DFT results

Calculations on orthorhombic Cs3 O4 Rh2 (Cmcm) with HSE06 yield a maximum absolute site-projected moment within Rh spheres of 0.90 μB and a maximum absolute site-projected moment within O spheres of 0.23 μB.

Calculations on monoclinic Au2 La8 Ru1 (C2/m) with r2SCAN yield a free-carrier plasma frequency of 2.35 eV, a Fermi-surface rms average of v$_F$ of 2.66 ×10⁵ m/s, a ρλ of 26.0 ×10⁻¹⁶ Ω m², a lowest free-carrier plasma energy of 1.83 eV, a maximum plasma frequency of 2.61 eV and a resistivity × MFP along the best axis of 20.6 ×10⁻¹⁶ Ω m².

With r2SCAN+rVV10, we obtain for Sr2YGeSe5 (Cmc21) an average Sr Bader charge of 1.54 e, an average Y Bader charge of 1.96 e, an average Ge Bader charge of 0.79 e and an average Se Bader charge of -1.16 e.

With r2SCAN, we obtain for orthorhombic As4 S1 Sc5 (Immm) an imaginary part of the interband dielectric function at 0.5 eV of 1.9, an imaginary part of the interband dielectric function at 0.75 eV of 1.5, an imaginary part of the interband dielectric function at 1 eV of 3.0, an imaginary part of the interband dielectric function at 1.25 eV of 6.9, an imaginary part of the interband dielectric function at 1.5 eV of 8.5 and an imaginary part of the interband dielectric function at 2 eV of 10.

Calculations on orthorhombic CrVO$_4$ with r2SCAN+U shifted to the HSE06 gap yield an index of refraction along a at a wavelength of 589 nm of 2.22, a refractive index along the b axis at 589 nm of 2.33 and a refractive index n in the crystallographic c direction at λ = 589 nm of 2.29.

With r2SCAN, we obtain for monoclinic Al3 C3 Hf4 Ta2 (C2/c) an average volume per atom of 15.6 Å³/atom.

With r2SCAN, we obtain for orthorhombic Ga4 Mg1 Rh1 (Pmma) an imaginary part of the interband dielectric function at 3 eV of 20 and an imaginary part of the interband dielectric function at 5 eV of 7.4.

Calculations on monoclinic Al3 C3 Cr2 Ti4 (C2/c) with r2SCAN yield a largest sphere-integrated spin magnetic moment of 1.29 μB and an energy by which the best altermagnetic configuration is favored over the best non-altermagnetic one of -80 meV per magnetic atom.

Calculations on tetragonal Al2 B1 Gd1 Os2 (P4/mmm) with r2SCAN yield a magnitude of e²qQ/h at the Al site of 3.66 MHz, a frequency of the uppermost Al NQR line of 1.10 MHz, a boron electric field gradient (V$_{zz}$) of 1.87 ×10²¹ V/m², a (V$_{xx}$ − V$_{yy}$)/V$_{zz}$ at the B site of 0.00, a magnitude of e²qQ/h at the B site of 1.83 MHz and a frequency of the uppermost B NQR line of 0.916 MHz.

Calculations on hexagonal Cs2 Ni3 S4 (P6$_3$/mmc) with r2SCAN+rVV10 shifted to the HSE06 gap yield a calculated E$_{onset}$ − E$_g$ of 0.41 eV, an energy at which direct absorption first reaches 10 per micrometre of 2.97 eV, a linear absorption coefficient (direct transitions, 589 nm) of 0.00 per μm and a limiting efficiency of a 0.5-micrometre-thick solar cell based on the direct absorption spectrum of 6.1 %.

With r2SCAN, we obtain for tetragonal Cd1 Mg1 O4 Zn2 (I-42m) an in-plane (ab) hole effective mass of 2.1 m0 and a m$_h$* (∥ c) of 1.3 m0.

With r2SCAN+U, we obtain for tetragonal Ba2 O6 V1 Zr1 (I4/mmm) a stiffness matrix element C$_{11}$ of 295 GPa, a stiffness matrix element C$_{12}$ of 84.7 GPa, a stiffness matrix element C$_{13}$ of 99.3 GPa, a stiffness matrix element C$_{33}$ of 343 GPa, a stiffness matrix element C$_{44}$ of 96.9 GPa and a stiffness matrix element C$_{66}$ of 105 GPa.

Calculations on orthorhombic Al5 Mg5 Sr2 (Pmmm) with r2SCAN yield an average Sr Bader charge of 1.27 e, an average Mg Bader charge of 1.23 e and an average Al Bader charge of -1.74 e.

With r2SCAN+rVV10, we obtain for monoclinic Ag1 Pu2 Rb3 Se6 (C2/m) an average volume per atom of 30.1 Å³/atom.

Calculations on monoclinic Li3 Sc2 Se6 Tm1 (C2/m) with HSE06 (remark: 4f levels left out) yield a calculated bandgap energy of 2.16 eV.

With HSE06, we obtain for monoclinic Cs3 Pa1 Pu2 Te6 (C2/m) a calculated E$_g$ (direct) of 0.44 eV.

With r2SCAN, we obtain for CuAl6(PO4)4(OH)8·4H2O (P-1) a formation energy of -2.06 eV per atom.

With r2SCAN+U, we obtain for tetragonal Co1 F6 Fe1 Ni1 (P4$_2$nm) a ⟨V$_{Bader}$⟩(Ni) of 8.9 Å^3, a ⟨V$_{Bader}$⟩(Co) of 9.3 Å^3, a ⟨V$_{Bader}$⟩(Fe) of 9.7 Å^3 and a ⟨V$_{Bader}$⟩(F) of 12.9 Å^3.

With r2SCAN, we obtain for cubic Co1 Ge1 Li1 Zr1 (F-43m) an average volume per atom of 13.6 Å³/atom.

With r2SCAN, we obtain for monoclinic C1 Sc6 Se5 (C2/m) a N(E$_F$) of 0.56 per eV per atom.

Calculations on hexagonal Am1 Cs6 S4 (P6$_3$mc) with r2SCAN+rVV10 yield an ab-plane effective electron mass of 0.89 m0 and an electron m* (∥ c) of 0.70 m0.

With r2SCAN, we obtain for monoclinic N6 Sc3 Ti1 Zr2 (C2/m) a ħω_p (intraband, unscreened) of 5.25 eV, a lowest bare plasma energy over all polarisations of 4.83 eV, an energy of the lowest plasmon mode of 2.25 eV, a spectral width of the transmission window above the plasmon of 0.20 eV, a plasmonic figure of merit −ε′/ε″ at 633 nm of 1.8 and a solar absorptance of an opaque sample of 38 %.

With r2SCAN+rVV10, we obtain for cubic Al1 Te4 V2 (Fd-3m) a ⟨V$_{Bader}$⟩(Al) of 8.9 Å^3, a ⟨V$_{Bader}$⟩(V) of 12.7 Å^3 and a ⟨V$_{Bader}$⟩(Te) of 38.6 Å^3.

Calculations on K3EuGe2O7 (P63/mmc) with r2SCAN shifted to the HSE06 gap yield a refractive index extrapolated to infinite wavelength of 1.58, a high-frequency dielectric constant of 2.51, an index of refraction n for 589 nm light of 1.60, an optical anisotropy Δn in the long-wavelength limit of 0.007, a birefringence value (Δn) at λ = 589 nm of 0.008 and an Abbe number of 52.

With r2SCAN, we obtain for BaCaAg4 (P6/mmm) an average volume per atom of 26.4 Å³/atom.

With r2SCAN, we obtain for Ba5TiN4F2 (Amm2) a stiffness matrix element C$_{11}$ of 94.4 GPa, a stiffness matrix element C$_{12}$ of 50.9 GPa, a stiffness matrix element C$_{13}$ of 38.6 GPa, a stiffness matrix element C$_{22}$ of 80.4 GPa, a stiffness matrix element C$_{23}$ of 38.4 GPa and a stiffness matrix element C$_{33}$ of 121 GPa.

With r2SCAN+rVV10 shifted to the HSE06 gap, we obtain for monoclinic Na2 Pu1 Sb1 Te4 (P2/m) a calculated E$_{onset}$ − E$_g$ of 0.72 eV, an energy at which direct absorption first reaches 10 per micrometre of 2.50 eV, a linear absorption coefficient (direct transitions, 589 nm) of 5.5 per μm and a limiting efficiency of a 0.5-micrometre-thick solar cell based on the direct absorption spectrum of 14.5 %.

Calculations on orthorhombic Au3 Ga1 Zr2 (Fmmm) with r2SCAN yield an occupation n_4d per Zr atom of 3.1, a centroid of the occupied Zr 4d PDOS (E$_F$ = 0) of -2.38 eV, an occupation n_5d per Au atom of 9.5, a centroid of the occupied Au 5d PDOS (E$_F$ = 0) of -5.27 eV, an occupation n_4s per Ga atom of 1.3 and a centroid of the occupied Ga 4s PDOS (E$_F$ = 0) of -7.06 eV.

With HSE06, we obtain for monoclinic K2 Pa1 Se4 U1 (P2/m) a calculated bandgap energy of 0.00 eV.

With r2SCAN, we obtain for monoclinic Au6 Cu2 Mg1 (C2/m) a L* (CIELAB colour) of 84, a CIELAB a* of 8, a b* (CIELAB color) of 13 and a C* value in CIELAB color space of 16.

With r2SCAN, we obtain for Sr2ScPd4Sb3 (P-4m2) a nearest-neighbour bond length d(Pd–Sb) of 2.65 Å, a nearest-neighbour bond length d(Sc–Pd) of 2.73 Å and a nearest-neighbour bond length d(Sr–Sb) of 3.40 Å.

With r2SCAN, we obtain for tetragonal Ca1 Rh3 Zr2 (P4/mmm) an average volume per atom of 18.8 Å³/atom.